Formula; Case; Method; Remark; Result
2H-MoS2 (P63/mmc) with a substitutional Cl_S density of 3.7×10²⁰ cm⁻³ (1% of the S sublattice); bulk layered host, neutral dopants in periodic supercell geometry, lattice held at undoped r2SCAN+rVV10 values, site sym. m, w/o SOC; TASK on r2SCAN+rVV10 geometries; "not checked against measurements; another form is close in energy, and other methods may prefer it"; "total spin moment per impurity 1 μB; local magnetic moment of Cl 0.07 μB; contribution of Cl's neighbours to the magnetic moment 0.95 μB"
BN in the cubic F-43m structure with 1.56% of the B atoms replaced by C (1.3×10²¹ cm⁻³); regular array of uncharged dopant atoms, r2SCAN-optimized cell of the undoped host, site point group 3m, spin-orbit effects omitted; TASK on r2SCAN geometries; not checked against measurements; "total spin moment per impurity 1 μB; local magnetic moment of C 0.48 μB; contribution of C's neighbours to the magnetic moment 0.09 μB"
InGaZnO4 (R3m) with Pb on 25% of the Ga sites (3.1×10²¹ cm⁻³); crystal with Ga and Zn in separate layers, periodic array of neutral dopants, at the undoped r2SCAN lattice, no spin-orbit coupling; LAK on r2SCAN geometries; "not checked against measurements; its carriers are neither clearly free nor bound"; "total spin moment per impurity 0.73 μB; local magnetic moment of Pb 0.23 μB; contribution of Pb's neighbours to the magnetic moment 0.43 μB"